Task: estimate the DFT (r2SCAN) result for SeTe2Zn3 (P3m1) (+2% biaxial strain in the (0001) plane, other dimensions held).
Answer: average nearest-neighbor distance 2.586 angstrom, shortest Te nearest-neighbour distance 2.648 angstrom and largest Te–ligand distance in the first coordination shell 2.673 angstrom

Q: What does WC give for Cr3NPt (Pm-3m) (no spin)?
A: The density of electronic states g(E) within roughly 0.4 eV on either side of the Fermi level is 1.310 states/eV per atom.

Q: What does r2SCAN+rVV10 give for Al2InN6Sc3 (C2)?
A: The formation enthalpy is -1.55 eV/atom.

Experimentally, WC (P-6m2) has a band gap of 0 eV (a metal, no gap).
Task: estimate the RPBE result for tungsten carbide (Cmcm).
Answer: computed band gap E_g 0.00 eV

Task: estimate the rSCAN result for CdSSeZn (Cm).
Answer: directionally averaged hole effective mass (harmonic mean) 0.374 m0

Q: What does DFT-PBEsol give for HgMgSeTe (R3m)?
A: The V/N is 30.5 Å³/atom.

Task: estimate the hybrid DFT (HSE06) result for O4PTa (Cmmm).
Answer: computed band gap E_g 0.24 eV

Q: What does DFT-PBE give for copper(II) selenide (F-43m)?
A: The density of electronic states g(E) within roughly 0.2 eV on either side of the Fermi level is 0.846 states/eV per atom and the average electron speed at the Fermi level is 5.081 10⁵ m/s.